Task: estimate the transition-state theory on ωB97M-V//r²SCAN+rVV10 result for the reaction O-H* + HfI4 → O-HfI3* + HI at a full inhibitor layer of acetic acid (bound by AcOH + OH* → C2H3O2* + H2O; 3.4 per nm²), less one molecule per cell, on amorphous SiO2 with 4.1 OH/nm² (surface cell area 1.45 nm², p = 10 Pa) (remark: not checked against measurements; an unconfirmed saddle; one patch of a glass that a learned potential made; the slab has a lower form; with estimated vibrations).
Answer: activation energy of the reaction from the adsorbed state, from the local Arrhenius slope at 250 °C 0.75 eV, base-10 logarithm of the unimolecular rate constant from the adsorbed state in s⁻¹ at 250 °C 5.9, base-10 logarithm of the reverse rate coefficient in s⁻¹ at 250 °C 8.2 and log10 of the probability of reaction per gas-surface collision at 250 °C 0.0

Task: estimate the transition-state theory on ωB97M-V//r²SCAN+rVV10 result for the reaction N-H* + Ru(EtCp)2 → N-Ru(EtCp)* + EtCpH (Ru(EtCp)2 = bis(ethylcyclopentadienyl)ruthenium) at a full inhibitor layer of butanoic acid (bound by nPrCOOH + NH2* → C4H7O2* + NH3; 4.3 per nm²), less one molecule per cell, on a-Si3N4 with an areal density of 4.3 per nm² for NH2 and 4.3 per nm² for NH (surface cell area 1.16 nm², p = 10 Pa) (remark: not checked against measurements; an unconfirmed saddle; its edge-sharing tetrahedra may be unusually reactive; one patch of a glass that a learned potential made; the slab has a lower form; with estimated vibrations).
Answer: activation energy of the reaction from the adsorbed state, from the local Arrhenius slope at 250 °C 4.16 eV, base-10 logarithm of the unimolecular rate constant from the adsorbed state in s⁻¹ at 250 °C -27.1, base-10 logarithm of the reverse rate coefficient in s⁻¹ at 250 °C 0.4 and log10 of the probability of reaction per gas-surface collision at 250 °C -37.5